First-principles data

[DFT-PBE] tetragonal U3Si: U spin magnetic moment ms = 0.00 μ_B